hybrid DFT (HSE06) predicts that monoclinic Sc2CoAlGe (C2/m, monoclinic) has a density of states within about 0.2 eV of the Fermi energy of 0.426 states/eV per atom.
PBEsol+DMFT gives Ti2Cr2C3 (R-3m) a largest screened d-shell local moment in the paramagnetic phase of 0.351 μB, a maximum equal-time d-shell moment of 1.932 μB and a quasiparticle mass enhancement factor m*/mb of 1.262.
SCAN predicts that trigonal CaScCu2Ge2 (P-3m1, trigonal) (remark: doubtful: it includes the strain energy of another functional's geometry) has an E_form of -0.6 eV per atom.
hybrid DFT (HSE06) predicts that cubic TiV4Mo (F-43m, cubic) has a single-crystal elastic constant C11 of -54.39 GPa, a single-crystal elastic constant C12 of 338.6 GPa and a single-crystal elastic constant C44 of 10.92 GPa.
DFT (PBEsol) predicts that rhombohedral Ag3VSSe3 (R3m, rhombohedral) has a single-crystal elastic constant C13 of 22.89 GPa, a single-crystal elastic constant C33 of 40.84 GPa, a single-crystal elastic constant C44 of 14.69 GPa, an isotropic Poisson ratio (VRH) of 0.326, a vL (polycrystal) of 2.868 km/s and an aggregate shear-wave velocity VS of 1.457 km/s.
r2SCAN+D3(BJ) gives NbPt2Se6 (C2/m) a ⟨d⟩ from the Nb site to its 6 NNs of 2.608 Å.
evGW0@PBEsol predicts that rhombohedral AlSBr (R3m, rhombohedral) has a calculated electronic band gap of 4.6 eV.
DFT (r2SCAN) predicts that Ti8Ge (I4/mmm) has a V/N of 17 A^3/atom.
DFT (r2SCAN) predicts that trigonal CrCdO6I (P-31c, trigonal) has a volumetric mass density of 5.883 g/cm³, a mean nearest-neighbour distance of 1.947 Å, an a-axis lattice constant of 5.115 Å and a c-axis length of 9.651 Å.
DFT (PBEsol) predicts that trigonal Hg2Be4Se3Te3 (P3m1, trigonal) has an E_form of -0.3 eV per atom.
DFT (PBEsol) gives orthorhombic Li9BiSb2 (Immm, orthorhombic) a hole effective mass (harmonic mean over directions) of 0.252 m_e.
DFT (PBEsol) gives ZrSi5C3Ge3 (P3m1) (remark: doubtful) a density of states within about 0.4 eV of the Fermi energy of 0.360 states/eV per atom.
DFT (r2SCAN) gives tetragonal ScMnGe (P4/nmm, tetragonal) a volumetric mass density of 5.349 g/cm³, a mean nearest-neighbour distance of 2.713 Å, an a-axis lattice constant of 3.912 Å, a c-axis length of 7.001 Å and a minimum pair distance r_min around Mn sites of 2.660 Å.
HSE06+D3(BJ) gives Bi2Sb4Se9 (P-1) a calculated electronic band gap of 0.5 eV.
DFT (PBEsol) gives cubic ordered Zr0.75Ti0.25O2 (P-43m, cubic) (remark: doubtful) a me* of 2.52 m_e.
SevenNet-l3i5 (machine-learned potential) gives IrCoSi (P4/nmm) a bulk modulus of 292 GPa.
MACE-MPA-0 (machine-learned potential) gives cubic TaPt (Pm-3m, cubic) (remark: doubtful: the cell is unstable against strain in DFT) a single-crystal elastic constant C11 of 127.8 GPa, a single-crystal elastic constant C12 of 240.1 GPa and a single-crystal elastic constant C44 of 61.23 GPa.
DFT (PBEsol) gives tetragonal Pd4Ag3Al (I4/mmm, tetragonal) an E_form of -0.3 eV per atom.
r2SCAN+D3(BJ) gives monoclinic Al2SeSCl2 (Pm, monoclinic) an E_form of -1.4 eV per atom.
PET-OMat-S (machine-learned potential) gives MgCoGa (P4/nmm) an E_form of -0.2 eV per atom.
GW (G0W0 from LDA) predicts that monoclinic SrAuO2 (C2/m, monoclinic) (-1% uniaxial deformation along [010]) has a calculated electronic band gap of 3.1 eV.
DFT (r2SCAN) predicts that cubic LiPd2Sb (Fm-3m, cubic) has an E_form of -0.6 eV per atom.
MACE-MPA-0 (machine-learned potential) predicts that tetragonal Zr8W (I4/mmm, tetragonal) (remark: without LO-TO splitting) has a top zone-centre optical mode of 149 cm^-1.
MACE-MPA-0 (machine-learned potential) predicts that Ni2Pd2Au3In2 (P1) (P1 order) has an energy difference ΔE with respect to the Cm ordered configuration of -8.932 meV per atom.
GLLB-SC predicts that orthorhombic CsO2Cl (Cmcm, orthorhombic) (+3% isotropic strain within the (100) plane) (remark: doubtful: the differences between the cells may be largely numerical noise or rounding) has a hole effective mass (harmonic mean over directions) of 3.155 m_e.
DFT-LDA predicts that tetragonal LuScSi (I4/mmm, tetragonal) ((001) in-plane biaxial strain of -3%, no out-of-plane cell relaxation) has a calculated electronic band gap of 0.0 eV.
DFT-LDA gives In3Ga4AlAs8 (Pm) (+1% biaxial strain in the (010) plane) a strain energy of 2.058 meV per atom and a ⟨σ∥⟩ (tension positive) of 1.347 GPa.
hybrid DFT (HSE06) predicts that GdSbO4 (P2/c) has a calculated electronic band gap of 3.9 eV.
PBE0-1/3 gives monoclinic C8H6Te2 (P21/c, monoclinic) (external pressure of 1 GPa) a calculated electronic band gap of 3.7 eV.
DFT (PBEsol) predicts that orthorhombic Au4AgGa (Cmmm, orthorhombic) has a θD from elastic constants of 157.8 K.
DFT (PBEsol) gives monoclinic PdNi7Si8 (Cm, monoclinic) (+2% isotropic strain within the (010) plane) a density of states within about 0.4 eV of the Fermi energy of 0.304 states/eV per atom, a strain energy of 3.435 meV per atom and a ⟨σ∥⟩ (tension positive) of 1.593 GPa.
DFT-LDA gives monoclinic TiCo5 (Cm, monoclinic) a calculated electronic band gap of 0.0 eV.